{"compound": "In₆Al₃GaP₂As₈", "space_group": "C2, monoclinic", "method": "GAM", "remark": "doubtful: it includes the strain energy of another functional's geometry", "ΔH_mix relative to In₃Al₂PAs₄ (Imm2) and In₃Ga₂PAs₄ (Imm2) [meV per atom]": 1.041}
{"compound": "In₆AlGa₃P₂As₈", "space_group": "C2, monoclinic", "method": "HSE06", "ΔH_mix relative to In₃Al₂PAs₄ (Imm2) and In₃Ga₂PAs₄ (Imm2) [meV per atom]": 2.038}